DFT results

When Ga3AlN4 (R3m) (+1.6% uniaxial strain along [11-20]) is calculated with GGA-PBEsol, the lowest zone-center optical phonon frequency (negative if imaginary) is 101.8 cm⁻¹.
When TiTa2WN4 (P3m1, No. 156) is calculated with HSE (remark: without LO-TO splitting), the highest optical phonon frequency at Γ is 666 cm⁻¹.